Computed values

| Formula | Symmetry | Case | Functional | Remark | E_b to the dislocation (E_b > 0 attractive), E_F at midgap, q_core = 0, q_bulk = -1 [eV] | Dislocation binding energy of the defect with charge +1, positive if attractive [eV] | Dislocation binding energy of the defect with charge 0, positive if attractive [eV] | Dislocation binding energy of the defect with charge -1, positive if attractive [eV] |
|---|---|---|---|---|---|---|---|---|
| elemental silicon | Fd-3m, #227 | Co substituting for Si at the interstitial-type Frank partial, Burgers vector 1/3⟨111⟩, line along ⟨110⟩, fault plane (111), core structure: 5/7 ring, with every atom fourfold, one defect per 15.4 Å of line | DFT (r2SCAN) | this method missed its lab check | 1.52 | 1.50 | 1.42 | 1.54 |